Crystal  Symmetry  Case  Method  Remark  Result
rhombohedral LaAlO3  -  strontium–hafnium defect pair (Sr_La–Hf_Al), charge 0, atom: Hf with 6 O at 2.00 to 2.03 Å, part of the defect  HSE06 ΔSCF on r2SCAN geometries  such values missed their lab check, which had only other elements; the frozen core may make Hf's shifts 10 to 20% too large  Hf 4f core-level binding energy shift relative to substitutional Hf on the Al site in charge state +1 -0.14 eV
additional Cl atom in a-Ta50C25N25  -  averaged over cells, tunneling neglected  r2SCAN + harmonic transition-state theory  not checked against measurements; a site's energy may be too low, if the glass itself settled; a most stable site has a host atom moved to another place, and a lower one may have been missed; mostly host atoms move at a saddle, so the prefactor is poor; the glass itself settled at a site, which makes this unsure; for H in metallic glasses such barriers are mostly above the measured ones; a learned potential made the glass; may be off by several orders of magnitude  diffusion coefficient at 25 °C as log₁₀(D/(m²/s)) -84.0; diffusion coefficient at 100 °C as log₁₀(D/(m²/s)) -68.5; diffusion coefficient at 400 °C as log₁₀(D/(m²/s)) -41.1
Pd  Fm-3m, No. 225  migration of the argon interstitial, ground state Ar on a Pd site with the Pd atom pushed out, 1 bar Ar, dilute limit, no compound formation  RPBE + harmonic transition-state theory on rescaled r2SCAN geometries and vibrations  not checked against measurements; run without spin, though r2SCAN would give the crystal moments; the small cell strains the interstitial, raising its energy; the small cell strains the saddle, raising its energy; a lower path may have been missed; reaching this path from the most stable site may cost more  log10 permeability in atoms/(m·s) at 100 °C -100.0; log10 permeability in atoms/(m·s) at 400 °C -48.3; log10 permeability in atoms/(m·s) at 800 °C -24.3
amorphous mixed oxide of indium, gallium and zinc in the atomic proportions 3:2:1  -  Zn atom (bonded to 5 O; 3.91 Å from the defect) at an O vacancy holding one H (charge -1; as H on metal; the missing O was bonded to 2 In, 1 Ga and 1 Zn; nearest metals Zn at 1.8 Å, Ga at 2.0 Å, In at 2.2 Å, In at 2.6 Å and In at 3.3 Å)  HSE06 on r2SCAN geometries  such values missed their lab check; a learned potential made the glass; it may ionize in a larger cell; metals trap two of the electrons, and in HSE06 such forms are almost never as stable as charge +1; includes a lasting rearrangement of the glass  ⁶⁷Zn quadrupole coupling C_Q (eQV_zz/h) -10.8 MHz